Calculations on a surface Hf atom (bonded to 6 O; 0.8 Å below the adsorbate-free surface's top heavy atom) beside intact adsorbed iPrOH on clean (001)-oriented monoclinic HfO2 surface (coverage 0.95 × 10¹⁴ cm⁻²) with r²SCAN+rVV10 (remark: the surface is metastable, as it has a lower form; at best metastable, as a reacted form is lower; a bond of the surface opens) yield a d_min(Hf–O) of 2.03 angstrom and a longest Hf–O bond of 2.23 angstrom.